DFT results

According to r2SCAN, Fe13Ge3 (110) in Pm-3m, no. 221 (Fe7Ge-terminated, with Fe6Ge2 beneath and, on the other side, Fe6Ge2-terminated, with Fe7Ge beneath) has an average surface energy of 1.95 J m-2 and an average tensile surface stress (τ11 + τ22)/2 of 1.7 N/m.
According to r2SCAN, Y2Fe17C3 (11-20) in R-3m, no. 166 (terminated by 2 Fe, with Fe beneath and, on the other side, Y2Fe5C-terminated, with 2 Fe beneath) has an average surface energy of 2.17 J m-2 and an average tensile surface stress (τ11 + τ22)/2 of 1.1 N/m.
At the r2SCAN level, the (001) surface of VWP4 in Cm (ending in half a plane of P over P and W and, on the other side, ending in half a plane of P over V) shows an average surface energy of 1.69 J m-2 and an average tensile surface stress (τ11 + τ22)/2 of 0.7 N/m.
According to r2SCAN, PrV2Al20 (100) in Fd-3m, no. 227 (terminated by 2 Al, with 4 Al (out of PrAl4) and 2 Al beneath and, on the other side, terminated by Pr (out of PrAl4), with 4 Al beneath) has an average surface energy of 1.21 J m-2 and an average tensile surface stress (τ11 + τ22)/2 of 2.4 N/m.
According to r2SCAN, half-Heusler ScRhTe (111) (terminated by half a layer of Te, with Rh beneath and, on the other side, terminated by half a layer of Te, with Sc beneath) has an average surface energy of 1.39 J m-2 and an average tensile surface stress (τ11 + τ22)/2 of 1.2 N/m.
At the r2SCAN level, WAl5 (0001) in P6322, no. 182 (terminated by 3 Al, with WAl2 beneath and, on the other side, WAl2-terminated, with 3 Al beneath) shows an average surface energy of 1.74 J m-2 and an average tensile surface stress (τ11 + τ22)/2 of 3.7 N/m.
At the r2SCAN+rVV10 level, Ag2Al2Te3S (110) in C2, no. 5 (Ag-terminated, with Te beneath and, on the other side, Te-terminated, with Al, Te and Al beneath) shows an average surface energy of 0.45 J m-2 and an average tensile surface stress (τ11 + τ22)/2 of 0.4 N/m.
At the r2SCAN+U level, samarium ferroborate (10-11) in R32, no. 155 (O-terminated, with O and Fe beneath and, on the other side, O-terminated, with O and B beneath) shows an average surface energy of 0.86 J m-2, an occupied surface-state level above the bulk VBM of 0.77 eV and an average tensile surface stress (τ11 + τ22)/2 of 2.2 N/m.